Relaxed structures from a DFT study of these cases:
- a Ga dangling bond (backed by three N) with added SH near the interface of Si3N4 on the polar faces of GaN
- a Ga dangling bond (backed by three N) near the interface of Si3N4 on the polar faces of GaN

They can include metastable forms and reference structures, such as a clean host or a free molecule. Learned potentials proposed many of the starting structures, and made any amorphous part.

A periodic cell (Ga75H21N146SSi50, charge +1, net moment 1 μB), relaxed in r2SCAN:
293
Lattice="11.4786 0 0 -0.4415 11.4701 0 -0.2932 -0.2245 23.9293" pbc="T T T"
H 7.241 10.299 0.018
N 10.155 1.231 0.451
N 0.028 6.628 0.541
N 9.178 4.402 0.689
N 1.683 0.434 0.831
N 6.991 1.967 0.784
N 3.836 2.715 0.84
N 0.757 3.566 0.839
N 6.128 4.982 0.761
N 3.056 5.777 0.849
N 2.166 8.857 0.815
N 10.536 9.636 0.771
N 4.299 11.093 0.783
N 8.3 7.356 0.92
N 5.263 8.079 0.88
N 7.415 10.404 1.006
Ga 8.731 2.501 1.252
Ga 1.783 7.03 1.349
Ga 10.13 7.841 1.336
Ga 9.229 10.969 1.31
Ga 6.529 0.276 1.438
Ga 3.368 0.902 1.449
Ga 0.402 1.679 1.357
Ga 5.691 3.173 1.399
Ga 10.945 4.876 1.416
Ga 4.749 6.264 1.403
Ga 0.84 10.182 1.369
Ga 2.581 4.091 1.456
Ga 7.841 5.563 1.455
Ga 6.994 8.614 1.55
Ga 3.916 9.335 1.479
N 0.355 1.744 3.331
N 8.794 2.508 3.264
N 10.965 4.837 3.333
N 1.693 7.091 3.333
N 10.104 7.848 3.296
N 0.815 10.124 3.345
N 9.219 10.94 3.286
N 6.536 0.201 3.388
N 3.475 0.95 3.396
N 5.657 3.265 3.356
N 2.57 4.008 3.397
N 7.873 5.554 3.373
N 4.815 6.32 3.372
N 3.912 9.363 3.396
N 7.002 8.615 3.453
Ga 7.01 1.999 3.945
Ga 1.682 0.451 3.968
Ga 10.089 1.239 3.975
Ga 3.904 2.74 4.004
Ga 0.803 3.515 3.981
Ga 9.207 4.273 3.967
Ga 6.101 5.034 4.008
Ga 3.026 5.814 3.965
Ga -0.051 6.609 3.998
Ga 8.351 7.339 4.004
Ga 5.23 8.085 4.045
Ga 2.125 8.861 3.997
Ga 10.53 9.647 3.952
Ga 7.455 10.429 3.99
Ga 4.348 11.155 4.033
N 1.692 0.46 5.945
N 10.091 1.229 5.943
N 7.007 1.992 5.916
N 0.811 3.521 5.94
N 9.213 4.284 5.918
N 3.027 5.816 5.93
N -0.062 6.593 5.945
N 8.344 7.349 5.947
N 2.139 8.874 5.944
N 10.527 9.648 5.91
N 7.455 10.416 5.942
N 3.911 2.753 5.952
N 6.117 5.039 5.951
N 5.231 8.099 5.98
N 4.354 11.157 5.976
Ga 6.566 0.212 6.578
Ga 3.466 0.972 6.57
Ga 0.381 1.74 6.585
Ga 8.759 2.504 6.557
Ga 5.678 3.251 6.574
Ga 2.589 4.034 6.562
Ga 10.975 4.803 6.559
Ga 7.884 5.561 6.551
Ga 4.787 6.306 6.586
Ga 1.716 7.09 6.575
Ga 10.103 7.881 6.581
Ga 7.006 8.629 6.563
Ga 3.898 9.373 6.591
Ga 0.811 10.14 6.571
Ga 9.216 10.909 6.578
N 6.563 0.202 8.545
N 3.485 0.978 8.519
N 8.753 2.514 8.513
N 5.675 3.247 8.53
N 2.598 4.036 8.522
N 10.984 4.814 8.514
N 7.883 5.574 8.492
N 4.795 6.298 8.537
N 1.723 7.092 8.522
N 10.109 7.91 8.533
N 7 8.634 8.511
N 3.896 9.361 8.535
N 0.819 10.127 8.535
N 9.217 10.907 8.544
N 0.393 1.742 8.578
Ga 1.751 0.418 9.139
Ga 10.062 1.23 9.116
Ga 0.847 3.566 9.149
Ga 9.205 4.311 9.112
Ga 6.132 5.027 9.144
Ga -0.05 6.618 9.122
Ga 8.337 7.362 9.11
Ga 5.239 8.09 9.129
Ga 4.337 11.143 9.146
Ga 6.994 1.987 9.172
Ga 3.906 2.76 9.182
Ga 3.023 5.812 9.185
Ga 2.141 8.861 9.204
Ga 10.553 9.681 9.247
Ga 7.447 10.4 9.174
N 9.201 4.344 11.045
N -0.054 6.649 11.047
N 8.349 7.384 11.029
N 1.776 0.402 11.082
N 10.05 1.255 11.08
N 3.9 2.767 11.144
N 6.146 4.992 11.101
N 3.011 5.811 11.137
N 5.251 8.055 11.071
N 4.302 11.093 11.084
N 7.001 1.969 11.151
N 0.846 3.583 11.163
N 2.147 8.842 11.173
N 7.441 10.404 11.154
N 10.56 9.745 11.284
Ga 0.403 1.745 11.411
Ga 10.957 4.889 11.632
Ga 6.485 0.163 11.71
Ga 8.774 2.576 11.693
Ga 7.873 5.632 11.707
Ga 4.803 6.26 11.697
Ga 10.094 7.905 11.723
Ga 7.003 8.593 11.699
Ga 3.936 9.288 11.739
Ga 3.502 0.961 11.789
Ga 5.669 3.225 11.755
Ga 1.68 7.06 11.815
Ga 9.15 11 11.835
Ga 2.619 4.063 11.909
Ga 0.918 10.12 11.972
H 3.635 1.066 13.38
N 6.08 0.019 13.546
S 0.595 0.939 13.487
N 8.979 2.93 13.562
N 10.796 5.202 13.575
N 8.087 5.772 13.626
N 5.007 6.098 13.598
N 9.998 7.826 13.626
N 6.982 8.28 13.592
N 1.406 7.117 13.742
N 4.056 8.676 13.746
N 2.93 4.269 13.8
N 5.554 3.127 13.862
N 8.99 0 13.957
H 10.9 1.273 14.018
H -0.003 4.553 13.996
N 1.559 9.791 14.005
H 6.523 3.384 14.087
Si 9.158 4.572 14.077
Si 8.402 7.42 14.148
H 4.255 9.613 14.129
Si 5.493 7.606 14.193
Si -0.217 6.842 14.266
H 0.432 2.75 14.446
Si 4.538 4.65 14.351
Si 2.389 8.321 14.497
H 9.265 10.94 14.497
Si 5.592 1.339 14.588
Si 6.928 11.166 14.621
Si 8.786 1.725 14.752
N 0.532 3.43 15.193
N 7.221 1.376 15.306
Si 2.164 3.919 15.281
Si 0.836 10.532 15.294
N 1.488 0.759 15.677
N 9.187 4.325 15.746
N 3.342 2.72 15.85
N 10.627 10.623 15.773
N 4.654 0.443 15.913
N 5.69 7.637 15.906
N 8.468 7.856 15.86
N 6.575 10.164 15.929
N 10.056 1.836 15.968
N -0.393 6.786 16.021
N 4.687 4.819 16.085
Si 10.592 3.469 16.203
N 2.8 8.03 16.189
Si 3.071 1.162 16.329
Si -0.207 0.768 16.423
H 9.001 5.109 16.358
N 1.946 5.258 16.412
Si 7.034 8.576 16.447
Si 9.796 7.573 16.912
Si 4.378 7.912 16.911
N 1.287 10.025 16.935
Si 5.274 10.846 16.938
Si 4.526 3.335 16.987
H 6.411 2.053 17.076
Si 3.439 5.389 17.216
Si 0.491 5.75 17.168
Si -0.357 10.168 17.383
N 4.248 9.563 17.543
N 11.059 4.202 17.637
Si 2.518 9.147 17.627
N 5.675 2.346 17.724
H 6.806 6.028 17.838
N 2.609 1.326 17.959
N 10.296 8.886 17.986
N -0.151 0.291 18.095
N 9.389 6.42 18.098
N 4.069 6.685 18.113
N 6.851 0.11 18.182
N 3.479 3.987 18.198
N 7.078 8.756 18.159
H 2.109 0.568 18.399
N 0.597 6.736 18.602
H 8.71 2.126 18.737
Si 7.917 5.974 18.802
Si 7.361 10.344 18.897
Si 2.66 2.727 18.958
Si 10.051 3.871 19.079
Si 5.903 1.26 19.163
N 9.635 2.187 19.154
N 8.347 4.408 19.342
Si 10.557 6.497 19.386
N 2.101 8.836 19.351
Si 10.334 0.667 19.498
N 8.961 10.649 19.54
Si 6.492 8.109 19.73
Si 10.092 9.273 19.689
Si 4.273 6.261 19.841
N 4.964 -0.078 19.953
N 1.28 3.011 19.972
Si 1.599 7.251 19.959
N 3.802 2.289 20.132
N 10.92 4.966 20.092
N 5.422 4.885 20.167
N 2.56 5.842 20.277
N 7.488 6.843 20.253
N 9.889 7.745 20.343
N 4.884 7.909 20.285
N 6.624 9.739 20.327
N 6.394 2.459 20.372
Si 7.108 4.024 20.446
N 2.132 0.304 20.515
Si 1.116 4.64 20.626
N -0.037 9.87 20.625
Si 1.711 10.048 20.605
Si 3.767 0.726 20.806
Si 4.89 3.354 20.765
Si 4.772 9.722 20.816
Si 1.123 1.582 21.072
H -0.391 10.681 21.149
N 10.983 0.913 21.175
Si 8.679 7.35 21.487
H 0.165 8.22 21.535
N 0.703 7.354 21.571
N 3.131 9.868 21.688
Si 7.251 10.085 21.926
N 8.354 0.277 22.157
N 7.357 4.291 22.178
N 0.769 4.82 22.33
N 8.193 8.734 22.323
N 4.511 3.631 22.417
N 9.537 6.012 22.372
N 5.521 10.14 22.411
H 7.553 0.814 22.512
N 4.072 0.933 22.477
Si 9.791 1.251 22.53
N 1.672 2.295 22.544
N 10.114 3.025 22.525
H 5.49 6.115 22.557
Si -0.171 6.227 22.657
Si 8.962 4.384 22.845
Si 5.781 4.719 22.945
Si 0.373 3.344 23.05
Si 4.046 10.823 22.968
Si 3.424 2.401 23.051
H 1.933 8.63 23.723
H 10.169 9.396 23.679
H 7.948 7.286 23.84
H 5.01 7.908 23.79

A periodic cell (Ga75H21N146SSi50, charge +2), relaxed in r2SCAN:
293
Lattice="11.4786 0 0 -0.4415 11.4701 0 -0.2932 -0.2245 23.9293" pbc="T T T"
H 7.243 10.305 0.027
N 10.147 1.232 0.458
N 0.02 6.629 0.546
N 9.168 4.402 0.693
N 1.675 0.437 0.844
N 6.982 1.969 0.796
N 3.828 2.716 0.843
N 0.749 3.566 0.844
N 6.117 4.981 0.761
N 2.157 8.861 0.828
N 10.529 9.638 0.783
N 4.29 11.096 0.789
N 3.046 5.778 0.86
N 8.293 7.356 0.928
N 5.254 8.082 0.889
N 7.408 10.407 1.016
Ga 8.723 2.503 1.259
Ga 10.123 7.843 1.343
Ga 9.223 10.971 1.321
Ga 6.52 0.277 1.446
Ga 0.394 1.681 1.365
Ga 5.682 3.174 1.407
Ga 10.937 4.877 1.421
Ga 4.74 6.266 1.406
Ga 1.774 7.033 1.358
Ga 0.832 10.185 1.382
Ga 3.361 0.905 1.459
Ga 2.572 4.09 1.463
Ga 7.831 5.563 1.457
Ga 3.907 9.339 1.489
Ga 6.987 8.616 1.555
N 0.349 1.747 3.344
N 8.789 2.509 3.274
N 10.96 4.838 3.342
N 1.686 7.096 3.346
N 10.099 7.852 3.307
N 9.215 10.944 3.301
N 6.528 0.203 3.401
N 3.467 0.954 3.41
N 5.649 3.267 3.367
N 2.563 4.009 3.408
N 7.867 5.554 3.378
N 4.809 6.322 3.378
N 3.904 9.369 3.409
N 0.809 10.13 3.361
N 6.996 8.618 3.46
Ga 1.675 0.456 3.98
Ga 10.084 1.243 3.986
Ga 7.006 2.002 3.951
Ga 3.897 2.743 4.016
Ga 0.796 3.517 3.99
Ga 9.202 4.274 3.975
Ga 6.095 5.037 4.011
Ga 3.02 5.816 3.969
Ga -0.057 6.61 4.004
Ga 8.345 7.34 4.005
Ga 5.224 8.087 4.046
Ga 2.117 8.866 4.007
Ga 10.525 9.65 3.963
Ga 7.449 10.431 3.995
Ga 4.34 11.161 4.044
N 7.006 1.997 5.928
N 9.211 4.284 5.932
N 3.021 5.817 5.939
N 10.526 9.654 5.93
N 1.686 0.467 5.969
N 10.091 1.234 5.961
N 3.904 2.756 5.973
N 0.807 3.521 5.958
N 6.113 5.043 5.957
N -0.068 6.593 5.956
N 8.341 7.352 5.95
N 5.226 8.102 5.984
N 2.13 8.881 5.962
N 7.453 10.421 5.952
N 4.345 11.166 5.995
Ga 7.88 5.564 6.55
Ga 6.564 0.218 6.579
Ga 3.456 0.977 6.59
Ga 0.376 1.744 6.601
Ga 8.758 2.505 6.572
Ga 5.677 3.256 6.576
Ga 2.581 4.039 6.573
Ga 10.972 4.805 6.57
Ga 4.783 6.309 6.586
Ga 1.711 7.092 6.577
Ga 10.099 7.883 6.582
Ga 7.002 8.631 6.559
Ga 3.895 9.375 6.59
Ga 0.808 10.15 6.591
Ga 9.213 10.916 6.585
N 8.758 2.51 8.54
N 5.676 3.252 8.538
N 2.587 4.039 8.545
N 10.987 4.813 8.534
N 7.882 5.578 8.493
N 4.791 6.301 8.54
N 1.718 7.097 8.528
N 10.108 7.914 8.54
N 6.998 8.635 8.51
N 3.896 9.363 8.538
N 6.561 0.206 8.551
N 3.469 0.985 8.563
N 0.389 1.745 8.622
N 0.82 10.148 8.58
N 9.217 10.918 8.559
Ga 9.202 4.318 9.114
Ga 6.133 5.035 9.142
Ga -0.053 6.622 9.125
Ga 8.334 7.364 9.107
Ga 5.24 8.091 9.126
Ga 4.34 11.141 9.131
Ga 1.736 0.439 9.182
Ga 10.062 1.23 9.152
Ga 6.991 1.99 9.18
Ga 3.91 2.78 9.182
Ga 0.84 3.566 9.177
Ga 3.021 5.82 9.187
Ga 2.146 8.859 9.197
Ga 10.54 9.682 9.246
Ga 7.447 10.398 9.165
N 9.2 4.353 11.044
N 8.347 7.39 11.027
N 6.148 5.006 11.097
N 3.008 5.815 11.14
N -0.055 6.654 11.053
N 5.25 8.062 11.07
N 7.45 10.395 11.137
N 4.304 11.09 11.079
N 1.762 0.43 11.23
N 10.07 1.244 11.154
N 7.003 1.967 11.162
N 3.912 2.796 11.159
N 0.835 3.564 11.234
N 2.157 8.836 11.171
N 10.547 9.749 11.296
Ga 0.376 1.739 11.481
Ga 10.944 4.902 11.647
Ga 6.507 0.146 11.699
Ga 3.586 0.999 11.726
Ga 8.77 2.591 11.694
Ga 7.87 5.643 11.707
Ga 4.804 6.268 11.697
Ga 10.083 7.899 11.728
Ga 7.001 8.594 11.7
Ga 3.944 9.287 11.747
Ga 5.696 3.254 11.784
Ga 1.679 7.053 11.818
Ga 2.62 4.081 11.929
Ga 0.893 10.059 11.919
Ga 9.124 10.986 11.875
H 4.102 1.197 13.406
N 6.102 -0.106 13.512
H 2.052 0.117 13.484
N 9.008 2.955 13.545
N 10.782 5.24 13.584
N 8.083 5.793 13.622
N 5.001 6.12 13.595
N 9.991 7.858 13.632
N 6.979 8.296 13.594
N 1.395 7.136 13.743
N 4.045 8.689 13.75
S 1.433 1.264 13.83
N 5.575 3.176 13.843
N 2.927 4.304 13.804
N 9.021 -0.012 13.923
H -0.001 4.618 14.003
N 1.533 9.797 14.007
H 6.53 3.421 14.122
Si 9.147 4.591 14.082
H 4.259 9.626 14.128
Si 8.395 7.437 14.154
Si 5.492 7.62 14.195
Si 4.543 4.665 14.344
Si -0.231 6.869 14.274
Si 5.507 1.275 14.45
H 0.215 2.909 14.352
Si 2.397 8.313 14.499
H 9.3 10.949 14.467
Si 6.941 11.146 14.604
Si 8.778 1.715 14.683
N 7.195 1.361 15.195
N 0.486 3.436 15.172
Si 2.143 3.92 15.265
Si 0.814 10.459 15.34
N 1.486 0.767 15.502
N 9.155 4.338 15.749
N 3.305 2.701 15.832
N 10.624 10.608 15.773
N 4.636 0.402 15.88
N 10.023 1.84 15.919
N 5.68 7.644 15.907
N 8.462 7.86 15.865
N 6.592 10.167 15.934
N -0.4 6.802 16.024
N 4.668 4.812 16.077
Si 10.548 3.473 16.209
N 2.779 8.05 16.193
Si 3.091 1.141 16.335
Si 11.182 0.756 16.393
H 8.974 5.125 16.361
N 1.924 5.247 16.404
Si 7.029 8.578 16.456
Si 9.787 7.581 16.921
Si 4.368 7.911 16.914
Si 5.278 10.845 16.927
H 6.372 2.024 17.037
Si 4.505 3.324 16.962
N 1.294 10.083 16.963
Si 3.422 5.38 17.212
Si 0.474 5.75 17.168
Si -0.364 10.19 17.417
N 4.247 9.563 17.543
N 11.043 4.197 17.635
Si 2.521 9.159 17.642
N 5.643 2.318 17.691
H 6.799 6.037 17.839
N 2.547 1.318 17.925
N 10.297 8.896 17.992
N -0.188 0.321 18.062
N 9.382 6.427 18.102
N 4.046 6.681 18.105
N 6.838 0.113 18.177
N 3.461 3.973 18.179
N 7.072 8.757 18.165
H 2.155 0.541 18.432
N 0.587 6.737 18.6
H 8.658 2.142 18.807
Si 7.908 5.982 18.806
Si 2.644 2.715 18.942
Si 7.347 10.349 18.898
N 9.613 2.196 19.149
Si 10.034 3.877 19.083
Si 5.876 1.261 19.153
N 8.335 4.416 19.343
Si 10.55 6.499 19.393
N 2.088 8.839 19.35
Si 10.31 0.682 19.504
N 8.953 10.658 19.532
Si 6.483 8.112 19.736
Si 10.076 9.276 19.701
Si 4.263 6.261 19.839
N 4.95 -0.089 19.948
N 1.278 3.009 19.971
Si 1.589 7.249 19.959
N 3.808 2.27 20.095
N 10.914 4.965 20.09
N 5.407 4.884 20.157
N 2.551 5.84 20.273
N 7.477 6.845 20.259
N 9.878 7.747 20.347
N 4.872 7.91 20.279
N 6.617 9.742 20.33
N 6.383 2.462 20.354
Si 7.094 4.027 20.445
N 2.121 0.305 20.507
Si 1.11 4.638 20.628
N -0.048 9.879 20.619
Si 1.701 10.048 20.612
Si 3.758 0.72 20.805
Si 4.875 3.351 20.75
Si 4.761 9.722 20.818
Si 1.114 1.584 21.073
H -0.401 10.691 21.143
N 10.972 0.918 21.171
Si 8.668 7.35 21.495
H 0.152 8.217 21.534
N 0.693 7.354 21.567
N 3.118 9.868 21.691
Si 7.24 10.087 21.932
N 8.345 0.279 22.159
N 7.344 4.288 22.177
N 0.76 4.819 22.331
N 8.185 8.737 22.327
N 4.496 3.626 22.405
N 9.528 6.011 22.374
N 5.509 10.14 22.413
H 7.542 0.819 22.506
N 4.061 0.933 22.474
Si 9.78 1.253 22.538
N 1.661 2.292 22.545
N 10.104 3.024 22.529
H 5.474 6.11 22.554
Si -0.179 6.226 22.661
Si 8.95 4.383 22.847
Si 5.766 4.715 22.943
Si 4.036 10.824 22.974
Si 3.414 2.4 23.054
Si 0.364 3.344 23.054
H 1.923 8.635 23.736
H 10.166 9.401 23.691
H 7.942 7.286 23.848
H 5 7.914 23.799

A periodic cell (Ga75H21N146SSi50, charge +2), relaxed in r2SCAN:
293
Lattice="11.4786 0 0 -0.4415 11.4701 0 -0.2932 -0.2245 23.9293" pbc="T T T"
H 7.206 10.312 0.027
N 10.138 1.235 0.452
N 0.013 6.632 0.544
N 9.161 4.406 0.69
N 1.665 0.439 0.844
N 6.971 1.971 0.798
N 3.819 2.717 0.843
N 0.741 3.568 0.842
N 6.106 4.984 0.76
N 2.147 8.863 0.829
N 10.518 9.64 0.78
N 4.281 11.099 0.788
N 3.036 5.781 0.86
N 8.281 7.359 0.925
N 5.244 8.084 0.89
N 7.393 10.409 1.013
Ga 8.713 2.505 1.253
Ga 10.112 7.844 1.34
Ga 9.209 10.973 1.312
Ga 0.382 1.683 1.362
Ga 5.671 3.177 1.408
Ga 10.928 4.88 1.418
Ga 4.73 6.269 1.406
Ga 1.764 7.035 1.357
Ga 0.82 10.187 1.38
Ga 6.508 0.281 1.45
Ga 3.351 0.906 1.458
Ga 2.563 4.092 1.462
Ga 7.821 5.565 1.454
Ga 3.897 9.342 1.489
Ga 6.976 8.618 1.555
N 0.334 1.749 3.342
N 8.774 2.513 3.269
N 10.945 4.842 3.339
N 1.672 7.096 3.344
N 10.084 7.853 3.304
N 9.198 10.945 3.292
N 6.513 0.205 3.405
N 3.453 0.955 3.411
N 5.633 3.269 3.369
N 2.55 4.011 3.407
N 7.852 5.557 3.377
N 4.794 6.325 3.379
N 3.891 9.371 3.409
N 0.793 10.131 3.36
N 6.982 8.62 3.461
Ga 6.992 2.005 3.949
Ga 1.66 0.457 3.977
Ga 10.066 1.243 3.978
Ga 3.881 2.744 4.017
Ga 0.781 3.522 3.983
Ga 9.188 4.277 3.972
Ga 6.081 5.04 4.01
Ga 3.005 5.818 3.969
Ga -0.072 6.614 4.004
Ga 8.331 7.342 4.006
Ga 5.21 8.089 4.048
Ga 2.102 8.867 4.004
Ga 10.506 9.652 3.958
Ga 7.436 10.432 3.995
Ga 4.324 11.162 4.048
N 6.987 1.999 5.928
N 0.787 3.53 5.947
N 9.191 4.287 5.93
N 3.003 5.82 5.941
N 10.501 9.655 5.923
N 1.666 0.468 5.968
N 10.065 1.233 5.95
N 3.883 2.754 5.979
N 6.094 5.045 5.958
N -0.086 6.599 5.957
N 8.322 7.354 5.954
N 5.209 8.103 5.987
N 2.112 8.88 5.956
N 7.436 10.421 5.954
N 4.326 11.165 6.002
Ga 6.549 0.218 6.575
Ga 3.434 0.976 6.594
Ga 0.348 1.753 6.581
Ga 8.74 2.507 6.568
Ga 5.659 3.259 6.571
Ga 2.558 4.043 6.568
Ga 10.953 4.81 6.568
Ga 7.862 5.566 6.552
Ga 4.765 6.31 6.588
Ga 1.692 7.096 6.581
Ga 10.079 7.888 6.587
Ga 6.985 8.633 6.566
Ga 3.873 9.37 6.591
Ga 0.784 10.144 6.578
Ga 9.195 10.918 6.593
N 6.545 0.207 8.549
N 8.734 2.514 8.536
N 5.654 3.254 8.536
N 2.561 4.044 8.542
N 10.964 4.818 8.53
N 7.859 5.58 8.497
N 4.771 6.298 8.545
N 1.699 7.103 8.533
N 10.085 7.919 8.546
N 6.978 8.639 8.52
N 3.871 9.353 8.541
N 3.44 0.977 8.588
N 0.348 1.763 8.578
N 0.788 10.135 8.556
N 9.198 10.92 8.571
Ga 1.652 0.438 9.13
Ga 9.182 4.321 9.113
Ga 6.114 5.034 9.148
Ga -0.074 6.625 9.126
Ga 8.315 7.366 9.114
Ga 5.221 8.087 9.132
Ga 4.336 11.121 9.113
Ga 10.045 1.239 9.158
Ga 6.973 1.992 9.17
Ga 3.887 2.794 9.159
Ga 0.812 3.564 9.178
Ga 2.998 5.825 9.19
Ga 2.113 8.87 9.216
Ga 7.429 10.402 9.18
Ga 10.525 9.683 9.27
N 9.177 4.356 11.044
N 8.328 7.389 11.035
N 1.652 0.42 11.134
N 6.979 1.973 11.149
N 6.122 4.987 11.11
N 2.992 5.812 11.143
N -0.074 6.659 11.051
N 5.233 8.054 11.077
N 4.293 11.075 11.086
N 10.041 1.257 11.15
N 3.879 2.769 11.172
N 0.814 3.581 11.214
N 2.119 8.857 11.19
N 7.416 10.41 11.162
N 10.539 9.755 11.321
Ga 3.443 0.947 11.426
Ga 0.329 1.779 11.582
Ga 10.924 4.908 11.642
Ga 6.481 0.177 11.717
Ga 8.746 2.594 11.691
Ga 7.851 5.64 11.716
Ga 4.784 6.26 11.706
Ga 10.072 7.907 11.733
Ga 6.985 8.596 11.704
Ga 5.665 3.227 11.772
Ga 1.658 7.059 11.819
Ga 3.91 9.26 11.755
Ga 2.586 4.081 11.939
Ga 9.118 10.993 11.871
Ga 0.885 10.104 12.045
H 4.142 0.58 13.341
H 3.495 0.985 13.471
N 8.966 2.948 13.545
N 6.112 0.081 13.566
N 10.77 5.21 13.578
N 8.069 5.783 13.634
N 5.017 6.104 13.602
N 9.995 7.832 13.634
N 6.981 8.299 13.6
S 1.308 1.032 13.673
N 1.403 7.07 13.747
N 2.95 4.285 13.804
N 4.05 8.661 13.758
N 9.03 -0.012 13.928
N 5.584 3.132 13.897
H -0.026 4.56 13.991
N 1.551 9.715 14.017
H 6.555 3.425 14.079
Si 9.139 4.582 14.085
Si 8.398 7.429 14.158
Si 5.5 7.609 14.204
H 4.228 9.588 14.17
Si -0.229 6.835 14.272
H 0.377 2.773 14.417
Si 4.548 4.666 14.367
Si 2.386 8.261 14.514
H 9.316 10.943 14.469
Si 6.969 11.154 14.625
Si 5.724 1.394 14.671
Si 8.859 1.712 14.7
N 0.523 3.449 15.165
N 7.32 1.365 15.338
Si 2.157 3.932 15.27
Si 0.838 10.485 15.282
N 1.486 0.79 15.461
N 10.645 10.615 15.746
N 3.338 2.723 15.828
N 9.18 4.326 15.751
N 4.691 0.472 15.914
N 10.094 1.847 15.908
N 5.688 7.641 15.914
N 8.467 7.86 15.866
N 6.587 10.164 15.931
N -0.395 6.79 16.022
N 4.684 4.828 16.094
Si 10.595 3.481 16.196
N 2.79 8.025 16.206
Si 3.082 1.165 16.302
Si -0.222 0.763 16.368
H 8.995 5.107 16.368
N 1.941 5.262 16.406
Si 7.035 8.575 16.459
Si 9.798 7.577 16.916
Si 4.377 7.911 16.923
N 1.313 10.092 16.927
Si 5.29 10.851 16.948
Si 4.519 3.341 16.984
H 6.452 2.108 17.119
Si 3.429 5.394 17.222
Si 0.488 5.752 17.17
Si -0.346 10.185 17.378
N 4.245 9.573 17.527
N 11.062 4.205 17.633
Si 2.518 9.164 17.625
N 5.673 2.365 17.727
H 6.806 6.036 17.839
N 2.541 1.331 17.898
N -0.164 0.312 18.046
N 10.315 8.897 17.976
N 9.388 6.426 18.101
N 4.066 6.686 18.119
N 6.84 0.12 18.189
N 3.46 3.983 18.186
N 7.072 8.765 18.165
H 2.132 0.552 18.39
N 0.594 6.74 18.601
H 8.68 2.14 18.774
Si 7.914 5.981 18.806
Si 2.649 2.715 18.936
Si 7.355 10.355 18.904
N 9.63 2.197 19.129
Si 10.043 3.879 19.074
Si 5.873 1.269 19.173
N 8.341 4.414 19.346
N 2.092 8.846 19.34
Si 10.556 6.501 19.392
Si 10.33 0.681 19.478
N 8.965 10.661 19.519
Si 6.49 8.116 19.738
Si 10.09 9.28 19.682
Si 4.271 6.264 19.849
N 4.954 -0.095 19.951
N 1.296 3.013 19.976
Si 1.595 7.257 19.956
N 3.835 2.258 20.069
N 10.921 4.965 20.088
N 5.413 4.883 20.163
N 2.557 5.848 20.277
N 7.482 6.848 20.256
N 9.881 7.754 20.338
N 4.88 7.915 20.287
N 6.625 9.745 20.333
N 6.394 2.459 20.378
Si 7.1 4.029 20.45
N 2.124 0.312 20.497
Si 1.118 4.643 20.628
N -0.042 9.881 20.614
Si 1.704 10.054 20.601
Si 3.76 0.716 20.802
Si 4.881 3.348 20.753
Si 4.765 9.721 20.822
Si 1.115 1.586 21.07
H -0.399 10.69 21.139
N 10.974 0.923 21.16
Si 8.675 7.356 21.49
H 0.155 8.222 21.531
N 0.694 7.357 21.565
N 3.118 9.872 21.688
Si 7.244 10.088 21.935
N 8.346 0.281 22.151
N 7.341 4.298 22.181
N 0.763 4.821 22.331
N 8.189 8.738 22.329
N 4.486 3.628 22.402
N 9.53 6.014 22.369
N 5.51 10.142 22.416
H 7.54 0.825 22.487
N 4.058 0.936 22.472
Si 9.78 1.256 22.527
N 1.657 2.292 22.546
N 10.101 3.029 22.525
H 5.462 6.113 22.554
Si -0.178 6.229 22.658
Si 8.948 4.39 22.846
Si 5.759 4.719 22.942
Si 4.033 10.827 22.972
Si 3.407 2.401 23.055
Si 0.36 3.346 23.052
H 1.913 8.638 23.736
H 10.155 9.4 23.688
H 7.929 7.291 23.844
H 4.989 7.916 23.799
